Simulation summary

Compound & Case & Theory & Remark & Result \\
\hline
dissociation of adsorbed SiH$_2$OC(CH$_3$)(CHC(CH$_3$)(O)) into acac* and SiH$_2$* on Ni(111) & acac: acetylacetonate & rev-vdW-DF2 & the saddle has no imaginary mode on a rigid slab & O-Si distance in the transition state (breaking bond) 2.52 Å; net Bader charge on the adsorbate in the transition state -0.48 e; zero-point correction to the forward barrier -0.04 eV \\
the reaction SiHOC(CH3)(CHC(CH3)(O))* → acac* + SiH* on Ni/Si-terminated NiSi(010) (axes b < a < c) & acac: acetylacetonate & rev-vdW-DF2 & - & O-Si distance in the transition state (breaking bond) 2.32 Å; magnitude of the transition state's imaginary frequency (rigid slab) 59 cm-1; net Bader charge on the adsorbate in the transition state -1.78 e; zero-point correction to the forward barrier -0.02 eV \\
dissociation of adsorbed SiCl$_3$OH into adsorbed SiCl$_3$ and adsorbed OH on the Ru/Si-terminated (110) surface of CsCl-type RuSi & - & rev-vdW-DF2 & DFT didn't follow the whole path & O-Si distance in the transition state (breaking bond) 1.66 Å; magnitude of the transition state's imaginary frequency (rigid slab) 131 cm-1; net Bader charge on the adsorbate in the transition state -0.18 e; zero-point correction to the forward barrier -0.02 eV \\
surface reaction SiCl$_3$OC(CH$_3$)(CHC(CH$_3$)(O))(ads) → acac(ads) + SiCl$_3$(ads) on MnP-type RhSi(011) with Si termination (lattice parameters b < a < c) & acac: acetylacetonate & rev-vdW-DF2 & - & O-Si distance in the transition state (breaking bond) 1.75 Å; magnitude of the transition state's imaginary frequency (rigid slab) 115 cm-1; net Bader charge on the adsorbate in the transition state -0.97 e; zero-point correction to the forward barrier -0.09 eV \\
decomposition of adsorbed SiI$_2$OC(CH$_3$)(CHC(CH$_3$)(O)) to adsorbed acetylacetonate and adsorbed SiI$_2$ on the silicon-terminated (011) surface of IrSi (indexed with b < a < c) & acac: acetylacetonate & rev-vdW-DF2 & - & O-Si distance in the transition state (breaking bond) 2.17 Å; magnitude of the transition state's imaginary frequency (rigid slab) 140 cm-1; net Bader charge on the adsorbate in the transition state -0.12 e; zero-point correction to the forward barrier -0.03 eV \\
dissociation of adsorbed SiH$_2$OH into adsorbed SiH$_2$ and OH on the Si-terminated (112) surface of tetragonal MoSi$_2$ & - & rev-vdW-DF2 & - & O-Si distance in the transition state (breaking bond) 2.35 Å; magnitude of the transition state's imaginary frequency (rigid slab) 113 cm-1; net Bader charge on the adsorbate in the transition state -0.61 e; zero-point correction to the forward barrier -0.03 eV \\
the reaction SiOH* → OH* + Si* on Ru(10-11) & - & rev-vdW-DF2 & - & O-Si distance in the transition state (breaking bond) 2.15 Å; magnitude of the transition state's imaginary frequency (rigid slab) 186 cm-1; net Bader charge on the adsorbate in the transition state 0.05 e; zero-point correction to the forward barrier -0.02 eV \\
Co/Si-terminated CoSi(100): SiI$_2$OC(CH$_3$)(CHC(CH$_3$)(O))* -> acac* + SiI$_2$* & acac: acetylacetonate & rev-vdW-DF2 & the barrier may be too low, as DFT didn't follow the whole path & O-Si distance in the transition state (breaking bond) 2.68 Å; magnitude of the transition state's imaginary frequency (rigid slab) 7 cm-1; net Bader charge on the adsorbate in the transition state -1.22 e; zero-point correction to the forward barrier -0.02 eV \\
formation of acac* and Si(CH$_3$)$_3$* from Si(CH$_3$)$_3$(OC(CH$_3$)(CHC(CH$_3$)(O)))* on the (110) surface of molybdenum & acac: acetylacetonate & rev-vdW-DF2 & it probably has a faster way to split & O-Si distance in the transition state (breaking bond) 1.90 Å; magnitude of the transition state's imaginary frequency (rigid slab) 113 cm-1; net Bader charge on the adsorbate in the transition state -1.49 e; zero-point correction to the forward barrier -0.02 eV \\
surface reaction SiHOC(CF$_3$)(CHC(CF$_3$)(O))(ads) → hfac(ads) + SiH(ads) on Rh(111) & hfac: hexafluoroacetylacetonate & rev-vdW-DF2 & - & O-Si distance in the transition state (breaking bond) 2.35 Å; magnitude of the transition state's imaginary frequency (rigid slab) 137 cm-1; net Bader charge on the adsorbate in the transition state -0.10 e; zero-point correction to the forward barrier -0.04 eV \\
decomposition of adsorbed SiOC(CH$_3$)(CHC(CH$_3$)(O)) to adsorbed acetylacetonate and adsorbed atomic silicon on the (111) surface of iridium & acac: acetylacetonate & rev-vdW-DF2 & - & O-Si distance in the transition state (breaking bond) 2.43 Å; magnitude of the transition state's imaginary frequency (rigid slab) 149 cm-1; net Bader charge on the adsorbate in the transition state 0.33 e; zero-point correction to the forward barrier -0.02 eV \\
SiClOCH(CH$_3$)$_2$* → CH$_3$CH(CH$_3$)O* + SiCl* on Si-terminated C54-TiSi$_2$(111) & - & rev-vdW-DF2 & - & O-Si distance in the transition state (breaking bond) 2.13 Å; magnitude of the transition state's imaginary frequency (rigid slab) 113 cm-1; net Bader charge on the adsorbate in the transition state -0.83 e; zero-point correction to the forward barrier -0.03 eV \\
splitting of SiI$_2$OCH$_3$* into CH$_3$O* and SiI$_2$* on the NbSi$_2$(10$\bar{1}$2) surface with silicon as the outermost layer & - & rev-vdW-DF2 & - & O-Si distance in the transition state (breaking bond) 2.75 Å; magnitude of the transition state's imaginary frequency (rigid slab) 9 cm-1; net Bader charge on the adsorbate in the transition state -0.93 e; zero-point correction to the forward barrier -0.02 eV \\
splitting of SiCl$_2$OH* into SiCl$_2$* and OH* on the Mo$_3$Si(110) surface with silicon as the outermost layer & - & rev-vdW-DF2 & - & O-Si distance in the transition state (breaking bond) 2.45 Å; magnitude of the transition state's imaginary frequency (rigid slab) 162 cm-1; net Bader charge on the adsorbate in the transition state -0.90 e; zero-point correction to the forward barrier -0.02 eV \\
SiO* → O* + Si* on Ni-terminated δ-Ni$_2$Si(100) (b < a < c setting) & - & rev-vdW-DF2 & - & O-Si distance in the transition state (breaking bond) 2.27 Å; magnitude of the transition state's imaginary frequency (rigid slab) 154 cm-1; net Bader charge on the adsorbate in the transition state -0.84 e; zero-point correction to the forward barrier -0.02 eV \\